Within r2SCAN+D3(BJ), ordered HfS1.5Te0.5 (#12) (uniaxial strain ∥ [010]: +2%) is found to have a ΔE vs. the undeformed cell of 3.454 meV atom⁻¹ and an applied uniaxial stress (σ > 0 for tension) of 2.347 GPa.

YAlGeO5 (Pbam) (+3% biaxial strain in the (010) plane) was studied in PET-OMat-S (machine-learned potential), where its ΔE vs. the undeformed cell equals 17.59 meV atom⁻¹ and its mean biaxial stress (tension positive) equals 8.077 GPa.

In3Sr7O2 (#65) (uniaxial ε_[100] = +2%, ε⊥ = 0) was studied in MACE-MPA-0 (machine-learned potential), where its ΔE vs. the undeformed cell equals 2.015 meV atom⁻¹ and its applied uniaxial stress (σ > 0 for tension) equals 1.088 GPa.

Within PET-OMat-S (machine-learned potential), CrGaB2O6 (R-3) (+1.5% uniaxial strain along [0001]) is found to have a ΔE vs. the undeformed cell of 1.168 meV atom⁻¹ and an applied uniaxial stress (σ > 0 for tension) of 2.666 GPa.

Hf2PbBaO6 (#25) (+4.5% [001]/[010] shear strain) was studied in r2SCAN, where its ΔE vs. the undeformed cell equals 7.006 meV atom⁻¹ and its τ equals 3.475 GPa.

Within CHGNet 0.3.0 (machine-learned potential), WCrPb2O6 (#225) (uniaxial strain ∥ [110]: +0.8%) is found to have a ΔE vs. the undeformed cell of -3.316 meV atom⁻¹ and an applied uniaxial stress (σ > 0 for tension) of -0.977 GPa.

Within PBEsol, GaIn5P4Sb2 (#8) (-1.6% (001) biaxial strain) is found to have a ΔE vs. the undeformed cell of 4.393 meV atom⁻¹ and a mean biaxial stress (tension positive) of -1.621 GPa.

MoMnFeZn (F-43m) (-1.5% biaxial strain in the (001) plane) was studied in CHGNet 0.3.0 (machine-learned potential), where its ΔE vs. the undeformed cell equals 1.840 meV atom⁻¹ and its mean biaxial stress (tension positive) equals -0.927 GPa.

Within SevenNet-l3i5 (machine-learned potential), Al5Ni4Ru (#123) (uniaxial strain ∥ [001]: -0.75%) is found to have a ΔE vs. the undeformed cell of 0.222 meV atom⁻¹ and an applied uniaxial stress (σ > 0 for tension) of -0.765 GPa.

Within r2SCAN, CdNiF6 (#148) (uniaxial ε_[0001] = +2%, ε⊥ = 0) is found to have a ΔE vs. the undeformed cell of 0.570 meV atom⁻¹ and an applied uniaxial stress (σ > 0 for tension) of 1.599 GPa.

InGa3Al2As2Sb4 (P1) (-1% uniaxial strain along [010]) was studied in MACE-MPA-0 (machine-learned potential), where its ΔE vs. the undeformed cell equals 0.624 meV atom⁻¹ and its applied uniaxial stress (σ > 0 for tension) equals -0.695 GPa.

CuCo6Ti5 (#71) (uniaxial strain ∥ [001]: -3%) was studied in EAM (force field) (remark: doubtful: it relaxed to a cell whose proportions differ from the given one's by over 8%), where its ΔE vs. the undeformed cell equals 2.329 meV atom⁻¹ and its applied uniaxial stress (σ > 0 for tension) equals -1.769 GPa.